compound	space group	system	theory	remark	net spin on the atom (in its Voronoi cell) [electrons]
zinc-blende SiGe	F-43m	interstitial vanadium (V, which isn't a vacancy), an ordered alloy, charge +1, spin 2, about Td symmetry, nucleus: Si with 4 Ge at 2.40 Å, 9.91 Å from the atom with the most spin, mean of 12 alike	hybrid DFT (HSE06)	the ground state is unsure; a mean over unlike nuclei or directions	0.001